Calculated properties

amorphous In-Zn-O with In:Zn = 5:1, O atom (bonded to 3 In; 3.54 Å from the defect) at interstitial H (charge -1; as H on metal; nearest metals In at 2.0 Å, In at 2.0 Å, In at 2.7 Å, In at 3.1 Å and In at 3.2 Å)
functional: DFT (r2SCAN)
remark: not checked against measurements; a learned potential made the glass; usually not the lowest form at this charge; includes a lasting rearrangement of the glass; without the cell's charged background, about 0.2 eV higher per unit of positive charge; with the core hole its sign may differ
initial-state O 1s binding-energy shift (relative to its element's mean in the defect-free film): -0.14 eV
initial-state O 1s binding-energy shift (relative to the same atom without the defect): 0.21 eV

CO₂/CoSi₂(111), clean surface, Si-Co-Si trilayer termination, undissociated, 0.91 molecules/nm²
functional: rev-vdW-DF2
remark: not checked against measurements
adsorption energy (negative if bound): -0.68 eV

In₂O₃ (amorphous), O atom (bonded to 4 In at 2.11 to 2.21 Å) (the lower in coupling of 2 such), quenched, defect-free, sample ID 2
functional: LAK on r2SCAN geometries
remark: such values missed their lab check; a learned potential made the glass; the sign means little, as η is near 1
quadrupole coupling C_Q of ¹⁷O: -1.26 MHz

O vacancy in amorphous In–Ga–Zn–O with a cation ratio In:Ga:Zn of 2:3:1, simulation cell of 174 atoms, sample ID 6
functional: HISS + transition-state theory with r2SCAN prefactors
remark: a learned potential made the glass; not checked against measurements; the highest saddle's energy is only estimated; a lower path may be missing
activation energy of the defect's diffusivity (charge +2, 100 to 400 °C): 1.73 eV
log10 of the diffusivity's Arrhenius prefactor in cm²/s (charge +2, 100 to 400 °C): -0.5

zinc indium gallium oxide ZnInGaO₄ [R3m], hydrogen dopant on an oxygen site (H(O)), ordered model, O site with 1 Ga and 3 Zn neighbors, q = +1, without phonon-carrier scattering, isotropic average
functional: HSE06 (partly with r2SCAN force constants) + T-matrix and Boltzmann transport
remark: the same calculation in r2SCAN missed its lab check on dopants that give free carriers; the defect's scattering is probably a little low; the real, disordered material conducts heat much less well
lattice thermal conductivity at 300 K (1e17 defects/cm³): 25.4 W/(m K)
lattice thermal conductivity at 300 K (1e18 defects/cm³): 25.3 W/(m K)
lattice thermal conductivity at 300 K (1e19 defects/cm³): 24.6 W/(m K)
lattice thermal conductivity at 300 K (1e20 defects/cm³): 20.8 W/(m K)
lattice thermal conductivity at 300 K (1e21 defects/cm³): 13.6 W/(m K)

intermetallic CuAl₂ [I4/mcm], diffusion of interstitial helium
functional: DFT (r2SCAN)
remark: not checked against measurements
migration barrier for diffusion in three dimensions (without zero-point energy): 1.18 eV
migration barrier for diffusion in three dimensions (with zero-point energy): 1.16 eV

W-site-doped 2H-WSe₂ (P63/mmc) with an atomic ratio V/(W + V) of 2% (3.2×10²⁰ cm⁻³), layered crystal in bulk form, neutral dopant superlattice, r2SCAN+rVV10 cell parameters of the undoped host, SOC excluded
functional: TASK on r2SCAN+rVV10 geometries
remark: the same calculation in HSE06 missed its lab check; the sampled k-points may miss some valleys
optical effective mass of the holes: 0.874 m_e
unscreened plasma energy: 0.713 eV

one Ir atom on defect-free freestanding single-layer 1T-ZrS₂
functional: rev-vdW-DF2 on r2SCAN+rVV10 geometries
remark: the same calculation in r2SCAN+rVV10 missed its lab check; may not be converged
energy relative to the free atom (at the transition state for passing through): -3.81 eV

electron-impact ion-pair formation from gas-phase AlCl₂(NCO) giving AlCl(NCO)⁺ and Cl⁻
functional: PBE0-D3(BJ)//ωB97X-D3(BJ)
remark: not checked against measurements
thermochemical threshold energy at 0 K: 9.18 eV

TiBr₃ adsorbed on the N/Ti-terminated TiN(100) surface
functional: r2SCAN+rVV10//rev-vdW-DF2
remark: the same calculation in rev-vdW-DF2 missed its lab check
adsorption energy (negative if bound): -3.65 eV
formation energy (against Ti(s), HBr(g) and H2(g)): -6.79 eV

N_O with added H near the a-HfO₂/a-InGa₃Zn₂O₈ interface, 6.4 angstroms inside the InGa₃Zn₂O₈ (amorphous) from interface 1
functional: HISS
remark: one site in one model; includes a wider rearrangement of the stack; its depth differs with its charge; not checked against measurements
binding energy (positive if bound) relative to a free H atom (Fermi level at the VBM of amorphous InGa3Zn2O8): 6.50 eV

β-Si₃N₄(0001) with 6.0 NH₂/nm² and 6.0 NH/nm², band of the scissor of NH2 bonded to two Si (one mode per cell) at the reacting site after the step N-MoF5* + N2H4 → N-MoF4(NHNH2)* + HF (earlier: MoF6 binds at N-H and loses F as HF; one surface proton had also moved), lateral cell size 1.5 nm²
functional: rev-vdW-DF2
remark: not checked against measurements; the product may have lower forms
infrared intensity (per cell, field normal to the surface): 19 km/mol

gas-phase dissociative electron attachment e⁻ + HfF4(NMe3) → HfF3(NMe3)⁻ + F
functional: PBE0-D3(BJ)//ωB97X-D3(BJ)
remark: not checked against measurements
thermochemical threshold energy at 0 K: 6.49 eV

amorphous indium gallium zinc oxide with an atomic ratio of In:Ga:Zn = 5:1:6, O atom (neighbours Zn at 2.05 Å (which has 5 O), In at 2.12 Å (5 O), In at 2.17 Å (5 O), Zn at 2.19 Å (4 O); 2.44 Å from the defect) at an O vacancy holding two H (charge 0; as two H on metals; the missing O was bonded to 1 In and 3 Zn; nearest metals Zn at 1.9 Å, Zn at 1.9 Å, In at 2.1 Å, Zn at 2.2 Å and In at 3.6 Å)
functional: LAK on r2SCAN geometries
remark: such values missed their lab check; a learned potential made the glass
quadrupole coupling C_Q of ¹⁷O: -2.98 MHz
field-gradient asymmetry η: 0.77

reaction Rh(hfac)(CO)2(g) + 1/2 Si2H6(g) → Rh(s) + SiH3OC(CF3)(CHC(CF3)(O))(g) + 2 CO(g), hfac: hexafluoroacetylacetonate
functional: r2SCAN+rVV10//rev-vdW-DF2
remark: this method missed its lab check, putting depositions too far uphill
electronic reaction energy: 0.97 eV
reaction free energy with each gas at 1 bar (200 °C): -0.19 eV
reaction free energy with each gas at 1 bar (300 °C): -0.42 eV
reaction free energy with each gas at 1 bar (400 °C): -0.64 eV

rutile TiO2 with 2 Sc for Ti and 1 Mo for Ti in 8 formula units, lowest arrangement found, stress-free, space group Imm2
functional: DFT (LDA)
remark: not checked against measurements
computed band gap: 1.88 eV